Computed values

ThZn4 (I4/mmm); GGA-PBE; density: 8.67 g/cm³; signed distance to the hull of all other phases (positive above): -22 meV/atom; E_coh: 2.43 eV per atom; DOS at the Fermi level: 0.51 per eV per atom
lithium calcium arsenide Li2CaAs2 (I4/mmm, #139); HSE; calculated band gap: 0.0 eV
sodium platinum arsenide Na2PtAs (Cmcm, #63); r2SCAN+rVV10; magnetization M: 0.0 μB/atom
lutetium indium hafnium oxide Lu2In2Hf3O12 (P1, #1); GGA-PBE; V/N: 13 Å3/atom
Co8Ni3Cu3 intermetallic (R-3m, #166); r²SCAN; density: 9.17 g/cm³; signed distance to the hull of all other phases (positive above): 34 meV/atom; E_coh: 4.52 eV per atom; DOS at the Fermi level: 0.81 per eV per atom
actinium copper oxide Ac2Cu2O5 (Pmmm, #47); HSE; heat of formation: -2.2 eV per atom
TaO(AsO4) (C2, #5); r²SCAN; magnetization M: 0.0 μB/atom
hafnium osmium silicide HfOsSi (P-62m, #189); DFT-LDA; density: 14.54 g/cm³; DOS at the Fermi level: 0.41 per eV per atom
KNiO2 (C2/m); a learned potential, on a structure that the potential relaxed and DFT didn't; MLIP-relaxed volume (no DFT relaxation): 11.55 Å3/atom; MLFF formation energy E_form of the MLFF-optimised structure without DFT re-optimisation: -1.264 eV per atom; ΔE_MLIP vs. competing phases (MLIP-relaxed, not DFT-relaxed): 66 meV/atom
Co2GeSe3 (P2_1, #4); r²SCAN; shear modulus μ: 91 GPa; E: 218 GPa
Ti2Ta4Ni3 intermetallic (I4/mcm, #140); r²SCAN; density: 12.11 g/cm³; signed distance to the hull of all other phases (positive above): 13 meV/atom; E_coh: 6.38 eV per atom; DOS at the Fermi level: 1.14 per eV per atom
potassium scandium vanadium oxide KScV3O5 (Pm, #6); r2SCAN+U; V/N: 11 Å3/atom